First-principles data

rev-vdW-DF2 predicts that CH₂NH₂* → CHNH₂* + H* on Co(0001) has a C-H separation at the saddle point for the dissociating bond of 1.66 Å, an absolute value of the transition-state imaginary frequency, frozen slab of 827 cm-1, a net Bader charge of the adsorbate at the transition state of -0.34 e and a zero-point energy contribution to the forward activation barrier of -0.12 eV.
RPBE//rev-vdW-DF2 gives the reaction 6 Al(CH3CH(CH2)CH3)3(g) + Ru(CO)5(g) → RuAl6(s) + 9 CH3CH(CH3)CH3(g) + 9 CH3C(CH2)CH3(g) + 5 CO(g) (remark: this method missed its lab check, putting depositions too far uphill) an electronic energy of reaction of -2.55 eV, a reaction free energy at 200 °C with each gas at 1 bar of -14.51 eV, a reaction free energy at 300 °C with each gas at 1 bar of -16.84 eV and a reaction free energy at 400 °C with each gas at 1 bar of -19.14 eV.